compound & case & functional & remark & activation energy from the adsorbed reactant [eV] \\
\hline
reaction Me-amd* → CH3NC(CH3)NCH2* + H* on Ru(10-15) & Me-amd: N,N'-dimethylacetamidinate & r²SCAN+rVV10//rev-vdW-DF2 & the same calculation in rev-vdW-DF2 missed its lab check & 0.70 \\
decomposition of adsorbed CH3N(CH)NH2 to adsorbed CH3NCH and adsorbed NH2 on the Rh(111) surface & - & optB88-vdW//rev-vdW-DF2 & the same calculation in rev-vdW-DF2 missed its lab check & 0.20 \\